| Formula | Case | Theory | Remark | Energy relative to AbC AbbA stacking [meV per unit cell] | Interlayer distance between facing atomic planes [Å] | Δφ (electrostatic potential in vacuum, above minus below) [mV] |
|---|---|---|---|---|---|---|
| a parallel bilayer of GaSe-type AlS on PtS2 with its upper layer shifted 5/12 of the cell's long diagonal from AbC CaaC stacking | sites lettered from the bottom, anions in capitals, strained to a common lattice, AbC AbbA is at 1/3 | r2SCAN+rVV10 | not checked against measurements | 8.25 | 3.176 | 196.1 |